Computed values

We ran r2SCAN+rVV10 on the reaction Sr-O + NH3 → Sr-NH2 + H-O of one molecule with one Sr-O bond in a-SrTiO3 (for cleavage of one typical Sr–O bond of length 2.5 Å, Sr center bound to 8 O, departing O bound to 1 Ti and 3 Sr, angles at O of 94°, 106° and 114° to the bond) (remark: a learned potential made the glass) and found that its calculated supercell bandgap at the Γ point prior to insertion of the molecule is 3.64 eV, its calculated Γ-point band gap of the supercell in the pre-reaction complex is 3.51 eV, its calculated Γ-point band gap of the cell at the transition state is 2.65 eV and its calculated Γ-point band gap of the product supercell is 2.62 eV.
When a substitutional yttrium impurity at the germanium site in hexagonal GeO2 (charge 0, spin 1/2, about C1 symmetry, nucleus: Ge with 4 O at 1.74 Å, 3.69 Å from the atom with the most spin) is calculated with r2SCAN on HSE06 geometries (remark: a lower, rearranged state exists), the Voronoi atomic spin population ρ is 0.000 electrons.
We ran DFT-PBEsol on the band of the Si-O stretch of OH bonded to Si (mixed with the bend of OH bonded to Si; motion of the slab's own bonds; the 2nd highest in wavenumber of 3 such; 3 modes per cell) at the reacting site after the step O-H* + SiPh(OMe)3 → O-SiPh(OMe)2* + MeOH on α-cristobalite SiO2(101) slab bearing 4.9 single silanols (≡Si-OH) per square nanometer of surface (simulation cell of 1.6 nm²) (remark: such values missed their lab check in r2SCAN+rVV10; another conformer than in r2SCAN+rVV10; the product may have lower forms) and found that its harmonic vibrational frequency (intensity-weighted average) is 949 1/cm.
When the gas-phase dissociative ionization e⁻ + La(OMe)3 → La(OMe)2 + OCH3⁺ (rearranged) + 2 e⁻ is calculated with CCSD(T)//ωB97X-D3(BJ) (remark: not checked against measurements), the thermodynamic energy threshold E_thr at 0 K is 11.80 eV.
When the (11-20) face of 4H-SiC, initially bare, after uptake of 22.4 O per square nanometre (cell area 1.07 nm²) is calculated with r2SCAN+rVV10 (remark: a lower structure may exist; a rebuilt layer, which a real surface needn't reach), the initial-state mean Bader charge of the surface silicon atoms that go on to bond 1 added O is 2.91 e, the post-modification mean Bader charge of surface Si bound to 1 added O is 3.02 e, the d_bb(Si–C), mean over intact back bonds, before modification, surface Si bonded to 1 added O is 1.887 Å and the mean bond distance from surface Si carrying 1 added O to its back-bonded C neighbours, intact bonds, after modification is 1.883 Å.
When an O vacancy with added F near the interface of Al2SiO5 on GaN(0001) (0.8 Å into the amorphous Al2SiO5 from interface 1, the Ga face, (0001), of GaN against Al2SiO5) is calculated with DFT-HSE06 (remark: one site in one model; not checked against measurements), the energy gained by binding F, relative to interstitial F 2.7 Å into a-Al2SiO5, for E_F at the GaN conduction-band edge is 0.75 eV.
When the recoil ejection of MoF from the surface of monolayer of MoS2, then modified (S replaced by F: 8.6 per nm²) (kick along the outward normal to the group MoF as a whole with ligands that it shared with its neighbours, which has 3 Mo-S, 2 Mo-F and 2 F-Mo bonds to the surface and whose Mo lies 1.90 Å below the highest atom, 1.40 nm² cell at 0 K, one trajectory after a recoil of 10.65 eV, the departing fragment being the kicked atoms with any ligands that hung on them, less any that have broken away) is calculated with r2SCAN molecular dynamics, the retarding force on the leaving fragment at 140.5 fs is 1.44 eV/Å, the retarding force on the leaving fragment at 172.87 fs is 1.87 eV/Å, the retarding force on the leaving fragment at 215.37 fs is 0.58 eV/Å and the retarding force on the leaving fragment at 260.43 fs is -0.27 eV/Å.
When the gas-phase dissociative electron attachment e⁻ + Co(CO)(NO)(CNMe) → Co(CO)(CNMe)⁻ + NO (CNMe: methyl isocyanide) is calculated with CCSD(T)//ωB97X-D3(BJ) (remark: not checked against measurements; some of this molecule's thresholds have a large triples correction; a ground state's spin is unsure), the thermodynamic energy threshold E_thr at 0 K is 1.28 eV.
When a substitutional oxygen impurity at the antimony site in zinc-blende GaSb (space group F-43m) (spin state with total moment 0 μB for defect charge +1 and 1 μB for defect charge 0) is calculated with HISS + one-dimensional multiphonon theory with HSE06 coupling (remark: one charge is never the lowest (negative U); from an extrapolated curve; such values missed their lab check badly, and real capture can be far faster), the direct multiphonon hole capture cross-section at room temperature, charge state 0 is 1.2e-15 cm².
We ran DFT-r2SCAN on one impact of a neutral 25 eV Ne atom on clean monoclinic HfO2(-111) surface (incidence along the surface normal, lateral distance 0.80 Å to the O atom 1.2 Å below the top and 1.59 Å to the Hf atom 1.2 Å below the top, slab temperature 0 K) (remark: not checked against measurements; one trajectory, not a mean) and found that its net energy change after the Ne impact: relaxed slab with the Ne plus whatever left it at rest, minus pristine slab plus free Ne is 2.40 eV.
When the zinc oxide ZnO (space group P63mc) (wurtzite, [0001] tension under constant 2 GPa hydrostatic tensile stress, other stress components relaxed, stress and strain relative to the hydrostatic state) is calculated with DFT-r2SCAN, the length of the most stretched Zn–O bond at 0% tensile strain is 1.991 Å, the length of the most stretched Zn–O bond at 1% tensile strain is 1.993 Å, the length of the most stretched Zn–O bond at 2.5% tensile strain is 2.000 Å, the length of the most stretched Zn–O bond at 5% tensile strain is 2.013 Å, the length of the most stretched Zn–O bond at 7.5% tensile strain is 2.033 Å and the length of the most stretched Zn–O bond at 10% tensile strain is 2.061 Å.
When Ir-doped Ta(110) (one substitutional dopant, site 2.2 Å below the surface) is calculated with r2SCAN+rVV10 on rescaled rev-vdW-DF2 geometries (remark: the same calculation in rev-vdW-DF2 missed its lab check on pure metals), the substitution energy of Ir for Ta relative to bulk Ir and bulk Ta is -1.59 eV and the energy change on moving the impurity to this site from an equivalent site 4.6 Å below the surface is 0.49 eV.
We ran ωB97M-V/C-PCM//B3LYP-D4 on the aqueous cleavage of the Si-Si bond of SiF-Si at a corner of a ten-atom cage cut from silicon and capped with H, as on a (111) face (a cluster model of silicon) by F⁻ with NH4⁺ (3 further explicit waters, etchant at 1 mol/L, its parts already together, associative path) (remark: this method missed its lab check) and found that its reactant-complex free energy at 25 °C, referenced to the free reactants is 39.9 kJ/mol, its Gibbs free energy of the first transition state (Si-F bond formation) relative to the separated reactants at 25 °C is 40.0 kJ/mol, its Gibbs free energy at 25 °C of adduct intermediate Int1 referenced to the infinitely separated reactants is 28.4 kJ/mol, its Gibbs energy of the second transition state relative to the separated reactants (Si-O forms and Si-Si breaks, 25 °C) is 76.7 kJ/mol, its free energy of intermediate 2, with the bond cleaved and a new group on the centre, relative to the isolated reactants at 25 °C is 69.9 kJ/mol and its free energy of the H-transfer transition state TS3 relative to the isolated reactants at 25 °C is 70.6 kJ/mol.
We ran dielectric-dependent range-separated hybrid r2SCAN on the Ni_Pt + V_Se complex in suspended monolayer 1T-PtSe2 (remark: such values missed their lab check) and found that its (+1/0) donor level above the valence band is 0.54 eV, its (+1/0) donor level below the conduction band is 1.94 eV, its ε(+1/0) vs. vacuum is -5.90 eV, its (0/-1) acceptor level above the valence band is 1.55 eV, its (0/-1) acceptor level below the conduction band is 0.92 eV and its ε(0/-1) vs. vacuum is -4.89 eV.
We ran LC-ωPBE-D3(BJ)/SMD//B3LYP-D4 on H2O2/NH3 oxidation of the Ge-Ge bond in GeH(OH)2-GeH3, a cluster model of germanium, in water (3 extra waters included explicitly, relative to the preassociated etchant at 1 M, multistep oxidation path) (remark: this method missed its lab check; the change with temperature is unreliable; ωB97M-V's barriers for Ge and SiGe are far above those from measured etch rates) and found that its per-bond log10 TST rate (rate in s⁻¹) for 1 M preassociated etchant at T = 80 °C is -9.0.
When a substitutional cobalt impurity at the hafnium site in ordered Hf0.5Zr0.5O2 (space group Pc) (polar orthorhombic phase, Hf and Zr in alternate (001) planes, charge -1, spin 2, about C1 symmetry, nucleus: O with 2 Zr at 2.00 to 2.13 Å and 1 Co at 2.01 Å, 2.01 Å from the atom with the most spin) is calculated with DFT-HSE06, the a_iso(¹⁷O) is -14.7 MHz, the A_dip(¹⁷O) (A∥ = A_iso + 2A_dip) is -4.95 MHz, the oxygen-17 quadrupole coupling constant (QCC) is -2.77 MHz, the quadrupolar asymmetry parameter η_Q is 0.83, the Voronoi atomic spin population ρ is 0.116 electrons and the integrated s spin density inside the atomic PAW sphere is 0.008 electrons.
We ran DFT-HSE06 on a copper interstitial in B1 PbSe (μ_i = μ_i(pure element) for every species) (remark: a lower state may be missing; not checked against measurements) and found that its energy of defect formation with the Fermi level at the gap centre is 0.62 eV, its most stable charge state with the Fermi level at midgap is 1 e and its formation energy (charge +1, Fermi level at VBM) is 0.26 eV.
We ran r2SCAN+rVV10 on the reaction Ti-O + H2S → Ti-SH + H-O of one molecule with one Ti-O bond in a-TiO2 (minimum from a search over such bonds) (remark: barely checked against measurements; a learned potential made the glass; probably about 0.2 eV too low, to judge by coupled cluster on molecules; the search is unsure in glasses with a metal; the molecule may have easier ways to react; the attacked bond doesn't fully break; includes a lasting rearrangement of the glass) and found that its TS energy (relative to the isolated molecule and bare glass) is 0.73 eV.
We ran TASK on oxygen interstitial near the heterointerface of an amorphous Al2O3 film on amorphous InGaZnO4 (0.5 Å past interface 2 into the amorphous InGaZnO4, for q = +2 bound to 1 O + 1 Zn, for q = -2 bound to 1 Al + 2 In + 1 Zn) (remark: one site in one model; not converged with the cell's size; its depth differs with its charge; the same calculation in HSE06 missed its lab check) and found that its U_eff = E(q+1) + E(q−1) − 2E(q) at q = 0 is -0.08 eV.
We ran HSE06 on r2SCAN+rVV10 geometries on Ce:ZrO2 in the antipolar Pbca phase, 12.5 cation% Ce (coherent with the (001) plane of the polar phase at +2% biaxial strain, in its own most stable orientation, one SQS supercell (Zr28Ce4O64)) (remark: not checked against measurements) and found that its ΔE vs. polar Pca21 film is 1.4 meV per formula unit.
When an N atom (in C7H12HfNO; bonded to 2 C and Hf, and to Zr of the surface) of the adsorbed product of the step O-Hf(C5H5)(NMe2)2* + H2O → O-Hf(C5H5)(NMe2)(OH)* + HNMe2 (earlier: HfCp(NMe2)3 binds at O-H and loses NMe2 as HNMe2) on ZrO2(-111) (monoclinic, hydroxylated, bridging OH at 4.5 nm⁻²) (surface coverage 0.75 nm⁻²) is calculated with r2SCAN ΔSCF on r2SCAN+rVV10 geometries (remark: not checked against measurements; the product may have lower forms), the N 1s core-level shift (CLS) vs. N bonded to 2 C and Hf in gas-phase CpHf(NMe2)3, averaged over 3 such atoms is 0.02 eV, the initial-state N 1s chemical shift relative to N bonded to 2 C and Hf in gaseous HfCp(NMe2)3, averaged over 3 such sites is 1.08 eV and the final-state (screening) part of the N 1s shift relative to N bonded to 2 C and Hf in gaseous HfCp(NMe2)3, a mean over 3 such atoms is -1.06 eV.
When an O atom (bonded to 2 In and 2 Zn; 3.46 Å from the defect) at an O vacancy (charge 0; the missing O was bonded to 2 In and 2 Zn; nearest metals In at 1.7 Å, Zn at 2.1 Å, Zn at 2.4 Å, In at 2.6 Å and Zn at 3.2 Å) in amorphous In-Zn oxide (In:Zn = 1:2) is calculated with DFT-r2SCAN (remark: not checked against measurements; a learned potential made the glass; it may ionize in a larger cell; with the core hole its sign may differ), the initial-state oxygen 1s core-electron binding energy minus its mean value in the film without defects is 0.28 eV and the initial-state ΔBE(O 1s) vs. the same atom without the defect is 0.14 eV.
When a Zn atom (bonded to 5 O at 1.97 to 2.16 Å) in amorphous phase of In-Ga-Zn-O with 3:2:1 cation stoichiometry (melt-quench model no. 6, without defects) is calculated with DFT-r2SCAN (remark: such values missed their lab check; a learned potential made the glass; the sign means little, as η is near 1), the C_Q(⁶⁷Zn) is -17.7 MHz and the η_Q is 0.99.
When a Ge dangling bond (backed by three O) near the interface of GeO2 on Ge(111) (5.9 Å into the amorphous GeO2 from interface 2) is calculated with DFT-HSE06 (remark: one site in one model; this method missed its lab check), the trap energy E_T − E_V for the 0/-1 transition, referenced to the Ge valence band is 0.50 eV, the (0/-1) charge transition level below the CBM of Ge is 0.16 eV, the thermodynamic charge-state transition energy (0/-1) measured from the valence band top of amorphous GeO2 is 3.85 eV and the separation between the amorphous GeO2 conduction-band edge and the 0/-1 trap level, E_C − E_t is 1.34 eV.